Calculated properties

Formula  Case  Theory  Remark  Formation energy relative to 0.75 perovskite SrTiO3 + 0.25 perovskite YAlO3 [meV per formula unit]
perovskite SrTiO3 with 2 Y for Sr and 2 Al for Ti in 8 formula units  one quasi-random cell, stress-free  r2SCAN+rVV10  not checked against measurements  164.6